a learned potential, on slabs that it relaxed and DFT didn't gives Zr2MnSb3 in P-4m2 an area-weighted surface energy of the Wulff shape (MLIP-relaxed slabs, no DFT relaxation) of 1.03 J/m^2, an area fraction of the dominant facet family in the Wulff shape (MLIP-relaxed slabs, no DFT relaxation) of 59 %, a flatness of the Wulff polyhedron based on surface slabs relaxed only with a machine-learned force field of 1.2, an elongation of the Wulff polyhedron based on surface slabs relaxed by a machine-learned force field instead of DFT of 1 and a Wulff shape sphericity (MLIP-relaxed slabs, no DFT relaxation) of 0.89. r2SCAN gives Rb4Fe16GeTe19 in C2 a modulus of elasticity in shear of 10 GPa and an elastic modulus of 25 GPa. r2SCAN predicts that Mn4NiSb4 in P63/mmc has a mass density of 7.18 g/cm³, an E_hull (compound itself excluded from the hull) of 93 meV per atom, a cohesion energy of 3.27 eV atom⁻¹ and a total density of states (TDOS) at EF of 0.47 per eV per atom. r2SCAN predicts that Hf2Au4N in P-3m1 (spin-paired calculation) has a theoretical bandgap of 0.00 eV. r2SCAN predicts that a ZnAl4(01-15) slab in R-3m has an E_vac − EF of 4.09 eV. r2SCAN gives ZnTa27WSi8N40 in R3m a mean atomic volume of 10.8 Å^3/atom. r2SCAN+U gives BaFeSi3O9 in Cc a maximum on-site magnetic moment of 3.45 μB, a volume magnetization μ0M of 0.25 T and an E(lowest non-FM order) − E(FM) of 1.1 meV per magnetic atom. r2SCAN+U predicts that W2O3(PO4)2 in Pnma has a theoretical bandgap of 3.41 eV. r2SCAN+U gives Ba9Ca3La4Fe8O30 in P1 a mass density of 5.71 g/cm³ and an E_hull (compound itself excluded from the hull) of -2 meV per atom. r2SCAN predicts that orthorhombic Cs2MoO4 has a mass density of 4.36 g/cm³, an E_hull (compound itself excluded from the hull) of -165 meV per atom and a cohesion energy of 4.91 eV atom⁻¹. Experimentally, it has a density of 4.38 g/cm³ (orthorhombic, 298 K). HSE06 without dispersion (on r2SCAN+D4's structures) gives stibnite-type BiSbSe3 (scheme: MBD-FI, parts: layers) a HSE06 exfoliation energy without dispersion correction of 2.4 meV Å⁻². r2SCAN predicts that the (101) surface of TbNiSn in Pnma (remark: on (101), nearest to Ni) has an E_ads(dissociated CH4, adjacent fragments, r2SCAN) of -1.09 eV. r2SCAN predicts that Ta4CN3 in P-6m2 has a mean atomic volume of 10.9 Å^3/atom. r2SCAN predicts that the (10-2) surface of BaHf6N9 in P-1 has a γ_surf of 1.13 J/m^2. r2SCAN predicts that MnReO5 in P-1 has a formation energy of -1.81 eV atom⁻¹. r2SCAN gives AlGeAsO6 in P4_2nm a mass density of 5.52 g/cm³, an E_hull (compound itself excluded from the hull) of 3 meV per atom and a cohesion energy of 5.10 eV atom⁻¹. r2SCAN predicts that Hf7O13(TeO3) in P1 has a mass density of 9.56 g/cm³ and a cohesion energy of 7.28 eV atom⁻¹. r2SCAN gives SnMo2F8 in P-1 a formation energy of -2.53 eV atom⁻¹. r2SCAN gives CsTa68S8 in P4/mmm an area-weighted mean surface energy from the Wulff construction of 0.38 J/m^2, an area fraction of the dominant facet family in the Wulff shape of 88 %, a flatness of the equilibrium crystal habit of 13.57, an elongation of the Wulff polyhedron of 1 and a sphericity Ψ of the equilibrium particle shape of 0.37. r2SCAN+rVV10 predicts that YGa6Sb3Se6 in P6_3mc has a formation energy of -0.71 eV atom⁻¹. r2SCAN gives K3SrCaY3Mn4O16 in Pm a mean atomic volume of 12.4 Å^3/atom. r2SCAN gives interstitial H in MnAl2SnN4 in I-4 a binding energy (BE) of one additional H atom of -1.15 eV, a ΔV_rel(H_i) of 0.6 Å³ and a total magnetic moment of the cell with one extra H atom relative to the pristine cell of 1 μB. r2SCAN gives a Sc5Pd4Pt5ZnSn4(010) slab in Imm2 a γ_surf of 1.10 J/m^2. r2SCAN predicts that a La5Sn3C(21-32) slab in P6_3/mcm has a γ_surf of 0.81 J/m^2.